Carbon at the nitrogen position (site 2 of 4) in SnSi2N4 (space group Cc, no. 9) (1 in 16) was studied in hybrid DFT (HSE06), where its calculated widest gap near the Fermi level equals 2.352 eV, its calculated gap between filled and empty levels equals 2.352 eV, its net spin moment of the cell equals 1 μB and its largest spin moment on one atom equals 0.396 μB.

Within HSE06+D3, a 2D sheet of Hf2ZrTiS8 (space group Pm, no. 6) (1 layer) is found to have a calculated band gap of 1.55 eV.

a (001)-oriented BaNiSn surface (space group P2_13, no. 198) (10.3 Å film) was studied in hybrid DFT (HSE06) (remark: doubtful: it includes the strain energy of another functional's geometry), where its surface energy equals 0.79 J/m².

a (010)-oriented RhCoCuAl3 surface (space group Amm2, no. 38) (10.4 Å film) was studied in hybrid DFT (HSE06) (remark: doubtful: it includes the strain energy of another functional's geometry), where its surface energy equals 1.59 J/m².

Molybdenum at the aluminum position in FeSi-type PtAl (1 in 16) was studied in hybrid DFT (HSE06), where its density of states within about 0.4 eV of the Fermi level equals 0.176 states/eV per atom, its spin polarisation near the Fermi level equals 34.87 % and its largest spin moment on one atom equals 1.540 μB.

Within HISS, alpha-gallia (space group R-3c, no. 167) is found to have a calculated smallest direct gap of 6.073 eV. Experimentally, Ga2O3 (R-3c) has a smallest direct gap of 5.3 eV (α (corundum)).

The (010) surface of In3P2As (space group Cc) (6.3 Å film) was studied in hybrid DFT (HSE06), where its calculated smallest direct gap equals 1.606 eV.

Cs4KRb3Hg4Te4 (space group P222, no. 16) was studied in DFT (r2SCAN), where its formation energy equals -0.92 eV per atom.

Within rVV10, SiSbSe3 (space group R-3) is found to have a volume of 27.2 Å³ per atom.

Within HSE12s, a neutral zirconium vacancy (site 3 of 3) in Zr5TiN6 (space group C2/m, no. 12) (36-atom cell) is found to have a density of states within about 0.4 eV of the Fermi level of 0.261 states/eV per atom.

Within DFT-PBEsol, Ge5S2Se2Te (space group Cm, no. 8) is found to have a formation energy of -0.21 eV per atom.

Within optB88-vdW, a (110)-oriented Ba4PtAg2 surface (space group C2/m, no. 12) (9.0 Å film) is found to have a density of states within about 0.2 eV of the Fermi level of 0.720 states/eV per atom.

Within GAM, TaMo2N3 (space group P-31m, no. 162) is found to have a calculated band gap of 0.00 eV.

Within AM05, the (100) surface of ScRhCuSi2 (space group I-4m2) (7.7 Å film) (remark: doubtful: it includes the strain energy of another functional's geometry) is found to have a surface energy of 1.99 J/m².

Sn5Te6 (space group C2/m, no. 12) was studied in MACE-MPA-0 (machine-learned potential), where its volume equals 33.3 Å³ per atom.

KGaSe2 (space group C2/c, no. 15) was studied in SCAN+rVV10, where its hole mass (harmonic mean over directions) equals 0.773 m_e.

Within DFT (LDA), a (110)-oriented In2SbSe surface (space group P4/mmm, no. 123) (14.8 Å film) is found to have a work function of 4.63 eV.

Molybdenum at the manganese position in MnGa2 (space group P4/mmm, no. 123) (8.33% Mo) was studied in DFT-PBEsol, where its density of states within about 0.4 eV of the Fermi level equals 0.525 states/eV per atom, its spin polarisation near the Fermi level equals 2.82 %, its net spin moment of the cell equals 12.96 μB and its largest spin moment on one atom equals 1.783 μB.

a (10-10)-oriented FeCo4Pt surface (space group P6/mmm, no. 191) (6.9 Å film) was studied in DFT (r2SCAN), where its density of states within about 0.2 eV of the Fermi level equals 0.688 states/eV per atom, its spin polarisation near the Fermi level equals -63.78 % and its largest spin moment on one atom equals 3.091 μB.

Within DFT (r2SCAN), In3VO4 (space group Imm2, no. 44) is found to have a volume of 18.5 Å³ per atom.

A neutral sulfur vacancy (next to 1 Ta and 2 W) in a sheet of Ta2W2MoS10 (30-atom cell) was studied in DFT (r2SCAN), where its height between the outermost atoms equals 3.321 Å, its mean outward shift of the defect site's first shell of neighbours equals -0.020 Å and its largest shift of a host atom equals 0.121 Å.

Palladium at the nickel position in CoNi2Au3Sn6 (space group C2/m, no. 12) (25% Pd) was studied in DFT (r2SCAN), where its density of states within about 0.4 eV of the Fermi level equals 0.462 states/eV per atom.

Within hybrid DFT (HSE06), a neutral sulfur vacancy in Zr4P3S (space group R-3m, no. 166) (32-atom cell) is found to have a density of states within about 0.4 eV of the Fermi level of 0.395 states/eV per atom.

a (11-20)-oriented InAl4P4As surface (space group R3m, no. 160) (4.0 Å film) was studied in hybrid DFT (HSE06), where its calculated smallest direct gap equals 2.963 eV.

Indium at the magnesium position (next to 8 Pt and 4 Zn) in Mg3Pt4Zn (space group C2/m, no. 12) (1 in 12) was studied in PET-MAD-S 1.6 (machine-learned potential), where its substitution energy equals 0.95 eV.

Within rev-vdW-DF2, Ga5AlAs4Sb2 (space group Pmm2, no. 25) is found to have a calculated gap between filled and empty levels of 0.109 eV.

Within HISS, a sheet of AgHS (space group Aem2) (1 layer) is found to have a calculated smallest direct gap of 3.551 eV and a hole mass (harmonic mean over directions) of 0.442 m_e.

Within DFT (LDA), a (100)-oriented TaMo2B2 surface (space group P4/mbm, no. 127) (12.1 Å film) (remark: doubtful: it includes the strain energy of another functional's geometry) is found to have a surface energy of 3.36 J/m².

Sr3Ga2P4 (space group C2/c, no. 15) was studied in hybrid DFT (HSE06), where its calculated band gap equals 1.78 eV.

Cesium at the barium position in Ba2LaRuO6 (space group P-1, no. 2) (1 in 6) was studied in AM05 (remark: not the ground state), where its net spin moment of the cell equals 7.968 μB and its largest spin moment on one atom equals 1.748 μB.

Within OFR2, a neutral Se vacancy (site 4 of 6) in PdZrMoSe6 (space group Cm) (27-atom cell) is found to have a density of states within about 0.4 eV of the Fermi level of 0.339 states/eV per atom.

a (11-20)-oriented Mn4AlSnC2 surface (space group P-6m2, no. 187) (7.3 Å film) was studied in DFT (r2SCAN) (remark: not the ground state), where its calculated band gap equals 0.00 eV.